Calculated properties

rutile-type TiO2–SnO2 superlattice with (001) interfaces, 1 and 1 cation planes in turn, stress-free, space group Cmm2, the ideal rutile cell's axes a ≤ b, single domain at 0 K and fixed strain by DFT-LDA (remark: the same calculation in r2SCAN+rVV10 missed its lab check; the cell is polar, so this may be a frozen ferroelectric's response; undoped rutile TiO2 comes out much too soft) → minimum eigenvalue of the total (electronic + ionic) dielectric tensor 19.0, middle eigenvalue of the static dielectric tensor 25.2, static dielectric constant ε_s (largest principal component) 86.0
pseudomorphic silver on palladium (100), 3 monolayers by r2SCAN+rVV10 (remark: the slab's magnetism may be an artefact) → surface work function 4.39 eV, minimum first-layer–substrate Pd distance 2.82 Å, q_Bader per atom (first layer) 0.07 e, size of the outermost atomic layer's Hirshfeld spin moment, per atom 0.00 Bohr magnetons, surface-layer d-band centre with respect to the Fermi level -4.45 eV